* monoclinic BeP2 (P2_1/c), (001) slab, 10.3-Å-thick slab: PET-OMAD-S+D3(BJ) (machine-learned potential) surface energy 1.60 J m⁻²
* LaTl5S4 (C2/m), (100) surface, 16.6 Å film: r2SCAN+rVV10+SOC (remark: doubtful: it includes the strain energy of another functional's geometry) surface energy 0.23 J m⁻²
* orthorhombic V2Ru2Ga (Cmcm), (110) slab, 11.9-Å-thick slab: r2SCAN+SOC (remark: doubtful: it includes the strain energy of another functional's geometry) surface energy 2.86 J m⁻²
* LaZrPd2Sb2 (P-3m1), (10-10) surface, 7.9 Å film: HSE12 (remark: doubtful: it includes the strain energy of another functional's geometry) surface energy 1.19 J m⁻²
* Pt2Ni3Al5 (P4/mmm), (101) surface, 8.7 Å film: r2SCAN+rVV10 surface energy 2.44 J m⁻²
* tetragonal ZnO (I4/m), (110) slab, 11.6-Å-thick slab: HSE06 surface energy 0.50 J m⁻²
* RuFeIrSi (F-43m), (110) surface, 8.3 Å film: r2SCAN+rVV10 (remark: doubtful: it includes the strain energy of another functional's geometry) surface energy 2.39 J m⁻²
* monoclinic BiAlTe3 (P2_1/m), (010) slab, 4.1-Å-thick slab: HSE06 (remark: doubtful: it includes the strain energy of another functional's geometry) surface energy 0.14 J m⁻²
* tetragonal Ta4Mo (I4/mmm), (001) slab, 8.2-Å-thick slab: PET-OMAD-S (machine-learned potential) surface energy 2.95 J m⁻²
* hexagonal Mg3Ir2RhGa3 (P-62m), (10-10) slab, 12.6-Å-thick slab: LDA (remark: doubtful: it includes the strain energy of another functional's geometry) surface energy 1.91 J m⁻²
* Ta2Nb2Ru (I4/mmm), (110) surface, 9.0 Å film: r2SCAN surface energy 2.59 J m⁻²
* orthorhombic BaZrF6 (Cmme), (110) slab, 9.5-Å-thick slab: MACE-MPA-0+D3(BJ) (machine-learned potential) surface energy 0.52 J m⁻²
* Ti5In4 (I4/mmm), (110) surface, 14.3 Å film: PBEsol surface energy 1.75 J m⁻²
* orthorhombic TiRh (Cmcm), (001) slab, 8.5-Å-thick slab: HISS (remark: doubtful: it includes the strain energy of another functional's geometry) surface energy 2.44 J m⁻²
* monoclinic Ca2O2Cl3 (C2/m), (010) slab, 10.0-Å-thick slab: r2SCAN surface energy 0.44 J m⁻²
* orthorhombic TaW2Mo (Imm2), (010) slab, 11.2-Å-thick slab: HSE06 (remark: doubtful: it includes the strain energy of another functional's geometry) surface energy 3.41 J m⁻²
* La6Co2N (C2/m), (010) surface, 5.7 Å film: r2SCAN (remark: doubtful: it includes the strain energy of another functional's geometry) surface energy 0.69 J m⁻²
* BaReF6 (R-3m), (11-20) surface, 7.5 Å film: r2SCAN+rVV10 surface energy 0.38 J m⁻²
* cubic LiZrPtGa (F-43m), (110) slab, 8.9-Å-thick slab: PBEsol surface energy 1.79 J m⁻²
* cubic Ni2Si (Fm-3m), (111) slab, 9.1-Å-thick slab: MACE-MPA-0 (machine-learned potential) surface energy 1.43 J m⁻²
* hexagonal CdO (P6_3/m), (10-10) slab, 19.7-Å-thick slab: MACE-MPA-0 (machine-learned potential) surface energy 0.75 J m⁻² [measured: CdO (Fm-3m): mean surface energy 0.5 J/m² (rough surface enthalpy from heat of dissolution of powder, heat of solution calorimetry)]
* tetragonal Ti2Pt2GaSb (I-42d), (110) slab, 4.3-Å-thick slab: r2SCAN surface energy 1.70 J m⁻²
* MoZn3 (Pm-3m), (111) surface, 8.8 Å film: HSE06 (remark: doubtful: it includes the strain energy of another functional's geometry) surface energy 2.08 J m⁻²
* hexagonal YIrBi (P-62m), (10-10) slab, 6.6-Å-thick slab: r2SCAN+SOC (remark: doubtful: it includes the strain energy of another functional's geometry) surface energy 1.06 J m⁻²